HSE06 ΔSCF on r2SCAN+rVV10 geometries predicts that a surface Hf atom (bonded to 6 O, and to S of the adsorbate; 3.3 Å below the adsorbate-free surface's top heavy atom) beside intact adsorbed H2S on amorphous HfO2 surface with OH at an areal density of 6.7 nm⁻² (0.84 nm⁻² coverage) (remark: its lab check passed, but had no case like this; one small patch, and a learned potential made the glass; less sure for a transition metal in a compound) has a XPS chemical shift of Hf 4f7/2 from the substrate component of 0.27 eV.